r²SCAN predicts that Ca_Y-N_O in bixbyite yttrium(III) oxide (charge +1, C1 symmetry, local vibrational mode: the only one, mainly a stretch of O-N) (remark: its lab check passed, but had no case like this) has a mode frequency (harmonic) of 978 cm⁻¹, a harmonic LVM frequency (defect nitrogen as ¹⁵N instead of ¹⁴N) of 960 cm⁻¹ and a harmonic frequency ω with an O atom 1.40 Å away from the defect's N labeled as ¹⁸O instead of ¹⁶O of 954 cm⁻¹.
ωB97M-V//r2SCAN+rVV10 predicts that the reaction O-H* + Ta(NMe2)5 → O-Ta(NMe2)4* + HNMe2 (first ligand exchange) on α-Al2O3(0001) after chlorination, bearing 5.1 terminal Cl and 5.1 bridging OH per nm² (slab model with a 1.37 nm² lateral cell) (remark: not checked against measurements; other bonds change too) has an overall reaction energy, from separated reactants to separated products of -0.47 eV, a ΔE_rxn from the separated reactants to the adsorbed products, prior to desorption of -1.05 eV and a desorption energy E_des (gaseous product) of 0.58 eV.
r²SCAN predicts that Cr on Nb's site at the coherent twin boundary on (112) in cubic niobium metal (Nb) (Im-3m) (after in-plane rigid-body translation from the ideal configuration) has a m_Cr at the fault-plane nearest site of 2.79 Bohr magnetons and a local magnetic moment on Cr in the bulk-like region away from the fault of 2.71 Bohr magnetons.
r²SCAN predicts that an O atom (bonded to 1 In and 2 Zn; to 1 In and 3 Zn without the defect; 2.77 Å from the defect) at interstitial H (charge -1; as H on metal; nearest metals Zn at 1.6 Å, In at 1.9 Å, Zn at 2.7 Å, Zn at 3.0 Å and Zn at 3.1 Å) in amorphous oxide of In and Zn in the atomic ratio 1:3 (remark: such values missed their lab check; a learned potential made the glass; usually not the lowest form at this charge) has a nuclear quadrupole coupling constant C_Q of ¹⁷O of 4.67 MHz and a quadrupolar asymmetry of 0.39.
HSE06 gives diffusion of interstitial beryllium in cubic scandium(III) oxide (Ia-3) (path: the lowest for long-range travel, charge +2) (remark: not checked against measurements) a lowest eigenvalue of the saddle-point elastic dipole tensor relative to the orientation-averaged ground state (positive for lattice expansion) of -12.8 eV, a middle eigenvalue of ΔP = P_saddle − ⟨P_ground state⟩, with ⟨ ⟩ the average over orientations (positive for lattice expansion) of -3.8 eV and a ΔP_max, largest principal elastic dipole of the transition state after subtracting the orientation-averaged ground-state dipole (positive for dilatation of the crystal) of -1.2 eV.
HSE06 on r2SCAN geometries predicts that an O atom (bonded to 3 Ga; 3.18 Å from the defect) at an O vacancy holding one H (charge -1; as H on metal; the missing O was bonded to 2 In and 1 Ga; nearest metals In at 1.9 Å, In at 1.9 Å, Ga at 1.9 Å, In at 3.3 Å and Ga at 3.5 Å) in amorphous In-Ga oxide (In:Ga = 1:2) (remark: such values missed their lab check; a learned potential made the glass; metals trap two of the electrons, and in HSE06 such forms are almost never as stable as charge +1) has a nuclear quadrupole coupling constant C_Q of ¹⁷O of 4.44 MHz.
HSE06 on r2SCAN geometries gives the 84 O atoms in amorphous oxide of Ga and Zn in the atomic ratio 1:2 (pristine structure from quench run 5) (remark: such values missed their lab check; a learned potential made the glass) a site-averaged absolute value of C_Q for ¹⁷O (all O sites) of 3.76 MHz, an average magnitude of C_Q(¹⁷O) for the 43 O atoms bonded to 3 metals of 4.88 MHz and an average magnitude of C_Q(¹⁷O) for the 40 O atoms bonded to 4 metals of 2.61 MHz.
HSE06-D3(BJ)//r2SCAN+rVV10 gives the ligand transfer F* + BCl3 → Cl* + BFCl2, which hands Cl to a top Li atom (originally bonded to 5 F) on LiF(100) (1.18 nm² cell) (remark: r2SCAN+rVV10 missed its lab check on barriers; a lower path may exist; a more strongly bound state lies off this path; the saddle may be that of another motion) an Ea,overall (largest rise from any state to a later one, incl. desorption) of 0.58 eV.